[a search for surface states (r2SCAN+rVV10)] Ag2ZnBe3Al2Te8 (space group P1) (remark: may differ on a face or cut of like energy): calculated combined extension of occupied and unoccupied surface states into the gap = 0.00 eV, calculated energy by which filled surface states extend into the bandgap = 0.00 eV, calculated extent of unoccupied surface states into the band gap = 0.00 eV